With DFT (r2SCAN), we obtain for Sc₁₂Ni₅Zn in Immm a shortest Ni–Ni bond length of 2.29 Å, a NN Sc–Ni separation of 2.51 Å and a NN Sc–Zn separation of 2.97 Å.

With DFT (r2SCAN), we obtain for K₂BiF₅ in Pnma a NN Bi–F separation of 2.20 Å and a NN K–F separation of 2.69 Å.

Calculations on NaBiWTeO₈ in I4̄ with DFT (r2SCAN) yield a NN W–O separation of 1.79 Å, a NN Te–O separation of 1.83 Å, a NN Bi–O separation of 2.45 Å and a NN Na–O separation of 2.48 Å.

Calculations on Ta₃AlB₈ in P6/mmm with DFT (r2SCAN) yield a shortest B–B bond length of 1.76 Å, a NN Al–B separation of 2.39 Å and a NN Ta–B separation of 2.40 Å.

Calculations on NiPd₄ in I4/mmm with DFT (r2SCAN) yield a NN Ni–Pd separation of 2.57 Å and a shortest Pd–Pd bond length of 2.75 Å.

Calculations on CsFe₂PuCl₈ in C2 with r2SCAN+U+rVV10 yield a NN Fe–Cl separation of 2.23 Å, a NN Pu–Cl separation of 2.72 Å and a NN Cs–Cl separation of 3.49 Å.

With DFT (r2SCAN), we obtain for RbZn₃F₉ in P6/mmm a NN Zn–F separation of 1.92 Å and a NN Rb–F separation of 3.21 Å.

With DFT (r2SCAN), we obtain for SnP₄O₁₁ in P2₁/c a NN P–O separation of 1.46 Å and a NN Sn–O separation of 2.29 Å.